Calculated properties

Hf3CoGe2(001) slab (space group No. 62), thickness t = 10.3 Å; r²SCAN+rVV10; computed band gap: 0.00 eV
Hf3Ti2NbCoSb2 (space group No. 38); HSE; computed band gap: 0.00 eV
Na2MgSnSe4(100) slab (space group No. 82), thickness t = 10.3 Å; HISS; computed band gap: 3.02 eV
Ti4ZnGeC2(11-20) slab (space group No. 187), thickness t = 6.1 Å; HSE; computed band gap: 0.00 eV